DFT results

* hydroxylated (-111) surface of monoclinic HfO$_2$ (2.3 terminal OH/nm², 2.3 bridging OH/nm², 2.3 H$_2$O/nm²), surface Hf atom (bonded to 8 O; 2.2 Å below the adsorbate-free surface's top heavy atom) beside reacted XeF2 (split into Xe (with no bond to the surface) and 2 × F (on Hf)), coverage 0.76 × 10¹⁴ cm⁻²: PBEsol ΔSCF on r2SCAN+rVV10 geometries (remark: its lab check passed, but had no case like this; its calibration, in a metal, may not carry over; other products may be lower; less sure for a transition metal in a compound) Hf 4f7/2 binding energy (referenced to the vacuum level of the adsorbate-free surface, calibrated to one measured line) 20.59 eV